Calculated properties

[optB86b-vdW] Ge1 In2 Mg1 N4 (I-42m): volume = 13.8 Å³/atom
[HSE] In5 K1 S7 (P21/m): theoretical band-gap energy = 2.00 eV